| Compound | Symmetry | Functional | Result |
|---|---|---|---|
| YNbCo4B4 | P4/mmm | DFT (r2SCAN) | width of the hyperbolic range of photon energy 0.00 eV; chroma C* 4; lightness L* 76; redness a* 2; yellowness b* 3; least plasma energy over polarisations 3.71 eV |
| PdTl2 | I4/mcm | DFT (r2SCAN) | width of the hyperbolic range of photon energy 0.00 eV; chroma C* 8; lightness L* 86; redness a* 2; yellowness b* 8; least plasma energy over polarisations 4.34 eV |
| ZrNiAl | P-62m | DFT (r2SCAN) | width of the hyperbolic range of photon energy 0.29 eV; chroma C* 3; lightness L* 80; redness a* -2; yellowness b* 2; least plasma energy over polarisations 1.14 eV |
| 1T-TiTe2 | P-3m1 | DFT (r2SCAN) | width of the hyperbolic range of photon energy 0.09 eV; chroma C* 4; lightness L* 64; redness a* -2; yellowness b* -4; least plasma energy over polarisations 0.78 eV |
| Ta4O5 | Cmmm | r2SCAN+rVV10 | width of the hyperbolic range of photon energy 0.00 eV; chroma C* 4; lightness L* 69; redness a* 1; yellowness b* -4; least plasma energy over polarisations 2.67 eV |
| ScAlTe | P4/nmm | r2SCAN+rVV10 | width of the hyperbolic range of photon energy 0.00 eV; chroma C* 5; lightness L* 70; redness a* 0.00; yellowness b* -5; least plasma energy over polarisations 3.12 eV |
| pilsenite (Bi4Te3) | R-3m | r2SCAN+rVV10 | width of the hyperbolic range of photon energy 0.00 eV; chroma C* 3; lightness L* 88; redness a* -3; yellowness b* -2; share of sunlight that a flat surface absorbs 34 % |
| Hf2SnN MAX phase | - | r2SCAN+rVV10 | width of the hyperbolic range of photon energy 0.00 eV; chroma C* 5; lightness L* 78; redness a* -4; yellowness b* -2; least plasma energy over polarisations 3.78 eV |
| Li2Zn3Al | P63/mmc | DFT (r2SCAN) | width of the hyperbolic range of photon energy 0.00 eV; chroma C* 3; lightness L* 88; redness a* -3; yellowness b* 1; least plasma energy over polarisations 5.40 eV |